| formula | symmetry | method | remark | maximum zone-center phonon frequency (no LO-TO splitting) [1/cm] |
|---|---|---|---|---|
| AlCu2Ni | P3m1, no. 156 | MACE-MPA-0 (machine-learned potential) | without LO-TO splitting | 315 |
| Co2PBr | P-6m2, no. 187 | MACE-MPA-0 (machine-learned potential) | without LO-TO splitting | 271 |
| ZnCdNCl | R3m, no. 160 | PBEsol | without LO-TO splitting | 508 |
| InGaSSe | R3m | SevenNet-0+D3(BJ) (machine-learned potential) | without LO-TO splitting | 291 |
| CsRbCu2O4 | Amm2 | SevenNet-0 (machine-learned potential) | without LO-TO splitting | 585 |
| Ga4TeSe3 | Cm, no. 8 | MACE-MPA-0+D3(BJ) (machine-learned potential) | without LO-TO splitting | 284 |
| GaInS3 | R32, no. 155 | PET-MAD-S 1.6 (machine-learned potential) | without LO-TO splitting | 361 |
| Hg2Cd2SeTe3 | R3m, no. 160 | Stillinger-Weber (force field) | without LO-TO splitting | 219 |
| Ni2Pd | P-3m1, no. 164 | MEAM (force field) | without LO-TO splitting | 254 |
| Sn8AuPd | C222, no. 21 | PET-MAD-S 1.6 (machine-learned potential) | without LO-TO splitting | 141 |
| MoRuAl4 | Cmmm | PET-OMAD-S (machine-learned potential) | without LO-TO splitting | 369 |
| HfMoN2 | P-6m2 | PET-OMat-S (machine-learned potential) | without LO-TO splitting | 580 |
| Ga2TeSe | P-3m1 | PBE+D3(BJ) | without LO-TO splitting | 289 |
| IrTiO4 | Cmmm, no. 65 | SevenNet-l3i5 (machine-learned potential) | without LO-TO splitting | 730 |
| Bi3SbS3Te3 | Pm, no. 6 | PET-MAD-S 1.6+D3(BJ) (machine-learned potential) | without LO-TO splitting | 233 |
| PtPdSi2 | Pmc21 | PET-MAD-S 1.6 (machine-learned potential) | without LO-TO splitting | 388 |
| Ge2TeSe | Pmc21, no. 26 | rev-vdW-DF2 | without LO-TO splitting | 203 |
| AlGa2Ta | I-4m2, no. 119 | PBEsol | without LO-TO splitting | 300 |
| In3P2As | Imm2, no. 44 | PET-OMAD-S (machine-learned potential) | without LO-TO splitting | 324 |
| AgCoAs2 | P-3m1, no. 164 | PBE | without LO-TO splitting | 221 |
| Zn2HgMg2Te5 | R3m, no. 160 | PBE | without LO-TO splitting | 271 |
| SnHgTi2 | Pmmm, no. 47 | PET-OMat-S (machine-learned potential) | without LO-TO splitting | 223 |
| Ca4PAsI2 | C2/m, no. 12 | PBE | without LO-TO splitting | 259 |
| Ru2GeSi | P4/mmm, no. 123 | PET-OMat-S (machine-learned potential) | without LO-TO splitting | 399 |